DFT results

- Mo3Se6Te2Ti (#44): r2SCAN-L density of states within about 0.4 eV of the Fermi level 0.476 states/eV per atom
- Zn6SSe2Te3 (P3m1): MACE-MPA-0 (machine-learned potential) shear modulus (Hill average) 21.20 GPa, Young's modulus (Hill average) 55.37 GPa, elastic constant C11 81.02 GPa, elastic constant C12 33.77 GPa, elastic constant C13 26.53 GPa, elastic constant C33 92.88 GPa
- PdSi2 (#58): hybrid DFT (HSE06) volume 16 Å³ per atom
- (11-20) La3NZn surface (#167), 10.6 Å film: hybrid DFT (HSE06) calculated band gap 0.0 eV
- CsVCl6 (C2/m), (010) surface, 10.3 Å film: HSE03 (remark: doubtful: it includes the strain energy of another functional's geometry) surface energy 0.0 J/m²
- Hf3Zr5C2N2 (C2): vdW-DF-cx density of states within about 0.4 eV of the Fermi level 0.551 states/eV per atom
- In6AlP6As (R3m), neutral In vacancy (site 4 of 6), 42-atom cell: r2SCAN+D3(BJ) (remark: doubtful: the moment doesn't fit the electron count, so bands are partly filled on this k-mesh) net spin moment of the cell 2.111 μB, largest spin moment on one atom 0.474 μB
- Cd3S2Te3Zn2 (#160): PET-MAD-S 1.6+D3(BJ) (machine-learned potential) energy of formation -0.6 eV per atom